First-principles data

formula  symmetry  system  functional  remark  result
cubic BN (boron nitride)  F4̄3m, no. 216  C substitutional on B, 1E20 defects/cm3 of charge -1, C relaxes away from the ideal site, phonon scattering by carriers not included  r2SCAN + T-matrix and Boltzmann transport  this method missed its lab check on dopants that give free carriers  avg. phonon-defect scattering rate (ΔM only, f = 3 THz) 0.00020 ns⁻¹; avg. phonon-defect scattering rate (ΔM only, f = 4 THz) 0.00067 ns⁻¹; avg. phonon-defect scattering rate (ΔM only, f = 6 THz) 0.0036 ns⁻¹; avg. phonon-defect scattering rate (ΔM only, f = 8 THz) 0.013 ns⁻¹; avg. phonon-defect scattering rate (ΔM only, f = 12 THz) 0.090 ns⁻¹; avg. phonon-defect scattering rate (ΔM only, f = 16 THz) 0.48 ns⁻¹
gas-phase abstraction Pt(MeCp)(CH3)3 + H → Pt(MeCp)(CH2)(CH3)2 + H2  -  -  PW6B95-D3(BJ)//ωB97X-D3(BJ)  the same calculation in ωB97M-V missed its lab check on transition metals' reaction enthalpies  enthalpy of reaction at 298 K -17.7 kJ/mol
reaction Cu(hfac)* + H* → Cu* + Hhfac* on Cu(111)  -  Hhfac: hexafluoroacetylacetone (enol), hfac: hexafluoroacetylacetonate  rev-vdW-DF2  this method missed its lab check; the saddle has no imaginary mode on a rigid slab; the saddle is only one stage's, and another may be higher; DFT didn't follow the whole path  activation energy E_a (reference: reactants adsorbed separately) 1.16 eV
nitrogen substituting for oxygen in amorphous InGaZnO₄ with a low density of 5.24 g/cm³  -  at an O site with original Zn–O bonds of 1.99 and 2.00 Å and In–O bonds of 2.05 and 2.16 Å  DD-PBE0  a learned potential made the glass; not checked against measurements, and a related check on crystals missed; a single hole may be bound too weakly; one site in one model  effective electron correlation energy (U) -0.36 eV
gas-phase dissociative electron attachment e⁻ + InMe3(CO) → InMe2(CO)⁻ + CH3  -  -  PBE0-D3(BJ)//ωB97X-D3(BJ)  not checked against measurements  thermochemical threshold E_th(0 K) 1.43 eV
IrAl  Pm-3m  free-standing 1.17 nm diameter [100] nanowire, 24 atoms per repeat, as Al12Ir12, 300 K, current along the wire  RPBE on rescaled r2SCAN geometries  not checked against measurements  G_ball (ΔE_F = -0.2 eV) 12.6 G₀; G_ball (ΔE_F = -0.1 eV) 11.6 G₀; G_ball (ΔE_F = +0.1 eV) 12.0 G₀; G_ball (ΔE_F = +0.2 eV) 12.0 G₀
alpha-Al2O3  R-3c  interstitial Ir, net spin 1 μB at charge +2 and 0 μB at charge +1  DFT (r2SCAN)  such barriers missed their lab check, and real ones can be far lower  classical thermal barrier for electron capture from the 1D configuration-coordinate model, starting charge state +2 0.58 eV; nonradiative electron capture barrier in the Marcus approximation, charge state +2 before capture 0.29 eV; classical hole capture barrier at charge +1 from the configuration coordinate diagram 0.68 eV; E_b (Marcus), hole capture, q = +1 0.47 eV
gas-phase dissociative ionization e⁻ + Rh(CNMe) → Rh⁺ + CNMe + 2 e⁻  -  CNMe: methyl isocyanide  PBE0-D3(BJ)//ωB97X-D3(BJ)  not checked against measurements; an atom's spin-orbit lowering may be too small  thermochemical threshold E_th(0 K) 9.67 eV
clean Ru(0001) surface  -  dicarbonyl(cyclopentadienyl)(ethyl)ruthenium adsorbed on a full inhibitor layer of (dimethylamino)trimethylsilane (bound by SiMe3(NMe2) → SiC5H14N* + ½ H2; 1.9 per nm²), less one molecule per cell,, A = 1.57 nm² per cell  rev-vdW-DF2//r2SCAN+rVV10  not checked against measurements  E_ads of the molecule (negative = bound) -2.81 eV
amorphous InZnO_x (In/Zn = 1/1)  -  In atom (bonded to 5 O and 1 H; to 6 O without the defect; 1.97 Å from the defect) at an O vacancy holding one H (charge +1; as H on metal; the missing O was bonded to 1 In and 3 Zn; nearest metals Zn at 1.7 Å, In at 2.2 Å, Zn at 2.4 Å, Zn at 2.5 Å and In at 3.3 Å)  DFT (r2SCAN)  not checked against measurements; a learned potential made the glass; without the cell's charged background, about 0.2 eV higher per unit of positive charge; with the core hole its sign may differ  initial-state In 1s binding energy relative to the average for indium in the defect-free film 0.29 eV; ΔE_B(In 1s, initial state) with respect to the same site in the defect-free cell 0.24 eV
Na + I system (two neutral atoms in free space)  -  lowest-energy state found, μ > 0 for I(δ+) polarity  scalar-relativistic r2SCAN  -  electric dipole moment at an internuclear distance of 0.5 Å -0.42 D; electric dipole moment at an internuclear distance of 0.6 Å 4.22 D; electric dipole moment at an internuclear distance of 0.7 Å 3.14 D; electric dipole moment at an internuclear distance of 0.8 Å 1.10 D; electric dipole moment at an internuclear distance of 0.9 Å -0.24 D; electric dipole moment at an internuclear distance of 1 Å -1.06 D
methylated a-SiO₂ (SiOCH model) with 2.8 Si-CH₃ and 1.4 OH per nm²  -  (1,3-cyclohexadiene)(p-cymene)ruthenium adsorbed on a full inhibitor layer of bis(dimethylamino)dimethylsilane (bound by SiMe2(NMe2)2 + H* → SiC4H12N* + C2H7N; 0.7 per nm²), A = 1.45 nm² per cell  transition-state theory on ωB97M-V//r2SCAN+rVV10  not checked against measurements; one patch of a glass that a learned potential made; the slab may have a lower form; with estimated vibrations  Arrhenius activation energy of molecular desorption at 250 °C 0.87 eV; 150 °C rate constant for desorption as the intact molecule, as log10(k/s⁻¹) 8.5; 250 °C rate constant for desorption as the intact molecule, as log10(k/s⁻¹) 10.5; 350 °C rate constant for desorption as the intact molecule, as log10(k/s⁻¹) 11.9
regular Al-O bonding site near the all-amorphous interface of HfO₂ on Al₂O₃  -  1.3 Å into the amorphous Al2O3 from interface 1, total charge 0, reaction: Al-O + H2 → Al-H + H-O  RPBE  one path at one site in one model; the bonds that change differ from those named; not checked against measurements  energy change from the isolated neutral site and gaseous H₂ to the initial state 1.29 eV; transition-state energy relative to the isolated neutral site and gas-phase H₂ 2.49 eV; final-state energy relative to the isolated neutral site and gas-phase H₂ 2.49 eV
amorphous In-Ga-Zn oxide (In:Ga:Zn = 5:1:3)  -  In atom (bonded to 6 O; 2.52 Å from the defect) at interstitial H (charge -1; as a hydroxyl; nearest metals In at 2.5 Å, In at 2.6 Å, In at 2.6 Å, In at 2.7 Å and Zn at 3.4 Å)  LAK on r2SCAN geometries  such values missed their lab check, which had only other elements; a learned potential made the glass; it may ionize in a larger cell; metals trap two of the electrons, and in HSE06 such forms are almost never as stable as charge +1; includes a lasting rearrangement of the glass  ¹¹⁵In NQCC (C_Q) 98 MHz
amorphous indium gallium zinc oxide with an atomic ratio of In:Ga:Zn = 1:3:6  -  O atom (bonded to 1 In and 3 Zn; 3.40 Å from the defect) at an O vacancy (charge +2; the missing O was bonded to 2 In, 1 Ga and 1 Zn; nearest metals In at 2.0 Å, Zn at 2.2 Å, Ga at 2.3 Å, In at 2.7 Å and Zn at 3.3 Å)  LAK on r2SCAN geometries  such values missed their lab check; a learned potential made the glass; includes a lasting rearrangement of the glass  oxygen-17 quadrupolar coupling C_Q -2.08 MHz
Si substituting for Mo at the coincidence interface of tetragonal MoSi₂(110) with Ta-terminated WC-type TaN(0001)  -  antisite replacing Mo, d = 1.0 Å from the interface plane, antisite density 1/0.71 nm⁻², coincidence cell 4:9, twist 0.1°, ε(TaN) = 2.8%, 2.5%  DFT (r2SCAN)  not checked against measurements; an idealized interface, with no sites tried inside the TaN  energy of the segregated solute minus that of the solute on a substitutional site in bulk MoSi₂ -2.40 eV
the gas-phase reaction Ta(NtBu)(NMe2)3 → Ta(NtBu)H(NMe2)2 + MeN=CH2  -  -  r2SCAN-D4//PBE0-D3(BJ)  not checked against measurements  reaction enthalpy at 298 K 190.1 kJ/mol
anatase titanium dioxide  I4₁/amd, no. 141  Cu substitutional on Ti, charge +1, spin 2, about Cs symmetry, nucleus: O with 2 Ti at 1.89 to 1.96 Å and 1 Cu at 1.95 Å, 1.95 Å from the atom with the most spin, mean of 2 alike  r2SCAN on HSE06 geometries  a lower, rearranged state exists  ¹⁷O C_Q -3.81 MHz; net unpaired spin inside the atomic Voronoi polyhedron 0.163 electrons
single Ta adatom on Si(100)-(2×1):H (1 H per Si dimer atom)  -  any adsorbate–surface reaction included  HSE06+D3(BJ)//r2SCAN+rVV10  the same calculation in r2SCAN+rVV10 missed its lab check; it reacts with the surface, and a lower structure may well be missing  adatom adsorption energy vs. free atom, sign chosen so that positive means bound 4.88 eV
gas-phase reaction GaCl2(OiPr) → GaCl2(OH) + propene  -  -  PBE0-D3(BJ)  not checked against measurements  reaction enthalpy at 298 K 68.9 kJ/mol; reaction entropy change at 298 K, 1 bar 175 J/(mol K)
clean W(110) surface  -  reaction [C5H4N]* + Hf(OtBu)4 → OtBu* + [C5H4N]Hf(OtBu)3* (Hf(OtBu)4 = tetrakis(tert-butoxo)hafnium) at a full inhibitor layer of pyridine (bound by pyridine → C5H4N* + ½ H2; 4.7 per nm²), 1.48 nm² supercell, gas pressure 10 Pa  transition-state theory on r2SCAN+rVV10  not checked against measurements; from a constrained structure, not a true saddle; with estimated vibrations  log10 of the forward prefactor in s⁻¹ at 250 °C, with the adsorbed state as the initial state 9.7; log k (base 10, k in s⁻¹) for the surface reaction from the adsorbed state at 250 °C -67.6
tetragonal-phase ZrO₂ (P42/nmc) with substitutional nitrogen on 3.12% of the anion sublattice and 1.56% of oxygen sites left empty as compensating vacancies  -  pseudomorphic to the polar phase's (111) plane biaxially strained by 0%, adopting its own minimum-energy orientation, Zr₃₂O₆₁N₂ cell  DFT (PBEsol)  not checked against measurements  mean electronic dielectric constant 5.69
V + In system (two neutral atoms in free space)  -  lowest-energy state found, μ > 0 for In(δ+) polarity  scalar-relativistic r2SCAN  -  electric dipole moment at an internuclear distance of 0.25 Å -0.12 D; electric dipole moment at an internuclear distance of 0.3 Å 1.69 D; electric dipole moment at an internuclear distance of 0.35 Å 1.53 D; electric dipole moment at an internuclear distance of 0.4 Å 1.49 D; electric dipole moment at an internuclear distance of 0.45 Å 1.19 D; electric dipole moment at an internuclear distance of 0.5 Å 0.25 D
gas-phase protolytic ligand exchange between NbF₅ and (CH₃)₃CNH₂ forming Nb((CH₃)₃CNH)F₄ and HF  -  -  ωB97M-V//ωB97X-D3(BJ)  -  Eckart-barrier tunneling enhancement factor at the highest saddle point at 100 °C 1; Eckart-barrier tunneling enhancement factor at the highest saddle point at 200 °C 1; Eckart-barrier tunneling enhancement factor at the highest saddle point at 300 °C 1; Eckart-barrier tunneling enhancement factor at the highest saddle point at 400 °C 1
Sr + Ag system (two neutral atoms in free space)  -  lowest-energy electronic solution found, head-on encounter, energy as E_CM  scalar-relativistic PBE0  not checked against measurements  distance of closest approach at 1000 eV 0.677 Å; distance of closest approach at 3000 eV 0.4775 Å
reaction producing Zn(OH)(ONH₂)(H₂O)₂ plus Zn(OH)₂(H₂O)₂ from Zn(OH)(OZn(OH)(H₂O)₂)(H₂O)₂ and NH₂OH in aqueous medium  -  solutes in molecular (undissociated) form, 1 M in pure water, implicit solvation only  r2SCAN-D4/SMD//B3LYP-D4  checked against only a few measurements  ΔG at 25 °C 52.3 kJ/mol
gas-phase dissociation MgCl(NHMe) → Mg(NHMe) + Cl  -  -  B2GP-PLYP-D3(BJ)//ωB97X-D3(BJ)  not checked against measurements  dissociation energy at 0 K 4.77 eV
amorphous In-Ga oxide (In:Ga = 1:2)  -  O atom (bonded to 1 In and 2 Ga; 3.07 Å from the defect) at an O vacancy holding two H (charge 0; as two H on metals; the missing O was bonded to 4 Ga; nearest metals Ga at 1.6 Å, Ga at 2.1 Å, Ga at 2.3 Å, Ga at 2.3 Å and Ga at 3.2 Å)  HSE06 on r2SCAN geometries  such values missed their lab check; a learned potential made the glass  oxygen-17 quadrupolar coupling C_Q 5.45 MHz
C  Fd-3m  interstitial Ar, in the lowest form on its migration path  hybrid DFT (HSE06)  the same calculation in r2SCAN missed its lab check  algebraically smallest eigenvalue of P_ij, the elastic dipole tensor, in the 0 charge state (positive if the crystal expands) 19.8 eV; median of the three elastic dipole tensor eigenvalues for the defect with charge 0 (positive when the crystal tends to expand) 66.2 eV; elastic dipole tensor, max. principal value (q = 0, > 0 for expansion) 69.4 eV
H-covered Si(001)-2×1  -  reaction GeH2(g) + H* → GeH3* (insertion in a surface bond) at a surface Ge atom next to Ge, A = 2.36 nm² per surface cell  transition-state theory on ωB97M-V//r2SCAN+rVV10  not checked against measurements  log10 of the surface reaction rate constant in s⁻¹, starting from the adsorbed state, at 400 °C 10.7; log10 of the surface reaction rate constant in s⁻¹, starting from the adsorbed state, at 600 °C 11.3; log10 of the surface reaction rate constant in s⁻¹, starting from the adsorbed state, at 800 °C 11.6; log10 of the surface reaction rate constant in s⁻¹, starting from the adsorbed state, at 1000 °C 11.8
cubic TaC (tantalum carbide)  Fm3̄m, no. 225  Ag in solid solution, chemical-potential range limited by precipitation of the pure elements or by vacancies forming spontaneously, without other compounds as competing phases  RPBE on r2SCAN geometries  the same calculation in r2SCAN missed its lab check  equilibrium E_a for Ta-vacancy-assisted diffusion from the ground-state site, Ta-rich 6.89 eV; equilibrium activation energy for diffusion by the C vacancy mechanism, relative to its most stable site (Ta-rich limit) 3.78 eV; equilibrium activation energy for diffusion by the Ta vacancy mechanism, relative to its most stable site (C-rich limit) 6.47 eV; equilibrium E_a for C-vacancy-assisted diffusion from the ground-state site, C-rich 5.03 eV
body-centered cubic niobium  -  migration of the Re_Nb–V_Nb pair, path: the lowest for long-range travel  DFT (PBEsol)  this method missed its lab check  ΔV_m (> 0 if the migration barrier rises under compression) 0.2 Å3